First-principles data

We ran r²SCAN+rVV10 on a (110)-oriented La5IrAu2 surface (Pbam, #55) and found that its γ_surf is 0.9 J/m^2.

When a (111)-oriented NbZnAl2 surface (P4/mmm, #123) is calculated with r²SCAN+rVV10, the γ_surf is 1.5 J/m^2.

When the (023) surface of Ti3NiC (Cmcm) (no spin) is calculated with r2SCAN meta-GGA, the γ_surf is 2.3 J/m^2.

We ran r²SCAN+U on a (011)-oriented surface of CaFeO(AsO4) (P212121, #19) (remark: perhaps lowered by a distortion) and found that its γ_surf is 0.9 J/m^2.

When a (0001)-oriented Mn3FeS6 surface (R-3, #148) is calculated with r²SCAN+rVV10, the γ_surf is 0.6 J/m^2.

We ran r²SCAN+rVV10 on a (110)-oriented C6H6O8N4F4 surface (P21/c, #14) and found that its γ_surf is 0.2 J/m^2.

We ran r2SCAN meta-GGA on a (110)-oriented Zr3CdN surface (Pm-3m, #221) and found that its γ_surf is 2.1 J/m^2.

We ran DFT (PBEsol) on a (110)-oriented PtBiSb surface (P213, #198) (remark: perhaps lowered by a distortion) and found that its γ_surf is 0.9 J/m^2.

We ran r2SCAN meta-GGA on a (0001)-oriented TiRh2Sn2 surface (P-3m1, #164) and found that its γ_surf is 0.7 J/m^2.

When a (102)-oriented MgAl2SiN4 surface (I-42m, #121) is calculated with r²SCAN+rVV10, the γ_surf is 2.6 J/m^2.

When a (01-2)-oriented Ba8Sr7Bi8MgIn8O48 surface (P1, #1) is calculated with r2SCAN meta-GGA (remark: may be polar), the γ_surf is 1.1 J/m^2.

We ran r2SCAN meta-GGA on a (011)-oriented Fe5Ni6Ge surface (Immm, #71) and found that its γ_surf is 2.1 J/m^2.

We ran r2SCAN meta-GGA on a (010)-oriented Sc2HfSe4 surface (Cmmm, #65) and found that its γ_surf is 0.5 J/m^2.

We ran DFT (PBEsol) on a (01-15)-oriented Ta2V3Mn surface (R-3m, #166) (spin-unpolarized) and found that its γ_surf is 3.4 J/m^2.

When a (201)-oriented CaPtAl6 surface (P4/mmm, #123) is calculated with r2SCAN meta-GGA, the γ_surf is 1.2 J/m^2.

We ran r²SCAN+rVV10 on a (001)-oriented CuIn3Al8Sb12 surface (P1, #1) and found that its γ_surf is 0.7 J/m^2.

We ran r²SCAN+rVV10 on a (110)-oriented YbNiBi surface (F-43m, #216) and found that its γ_surf is 1.2 J/m^2.

When a (11-22)-oriented ThZn2 surface (P6/mmm, #191) is calculated with r²SCAN+rVV10, the γ_surf is 1.4 J/m^2.

When a (111)-oriented Ba2CuSn3 surface (Fmmm, #69) is calculated with r2SCAN meta-GGA, the γ_surf is 0.6 J/m^2.

When the (110) surface of Zr3Si (P42/n) is calculated with DFT (PBEsol), the γ_surf is 1.9 J/m^2.

When a (010)-oriented Ag2CdSiSeS3 surface (P1, #1) is calculated with r2SCAN meta-GGA, the γ_surf is 0.4 J/m^2.

We ran r2SCAN meta-GGA on a (110)-oriented Lu2Ag2Sn surface (P4/mbm, #127) and found that its γ_surf is 1.1 J/m^2.

We ran r²SCAN+rVV10 on a (101)-oriented LiZnPS4 surface (I-4, #82) and found that its γ_surf is 0.4 J/m^2.

When a (10-13)-oriented BaAuGa surface (P63/mmc, #194) is calculated with r2SCAN meta-GGA, the γ_surf is 0.6 J/m^2.